{"compound": "H-LaBO3", "space_group": "P21/m", "method": "DFT-r2SCAN", "density [g cm⁻³]": 5.11, "decomposition energy (negative if stable) [meV per atom]": 16, "cohesive energy of the solid [eV atom⁻¹]": 7.06, "lab value": "density 5.12 g/cm³ (high-temperature monoclinic, X-ray density)"}
{"compound": "orthorhombic Fe4Ni", "space_group": "#69", "method": "DFT-r2SCAN", "density [g cm⁻³]": 8.13, "decomposition energy (negative if stable) [meV per atom]": 36, "cohesive energy of the solid [eV atom⁻¹]": 4.68, "density of states at the Fermi level [per eV per atom]": 0.77}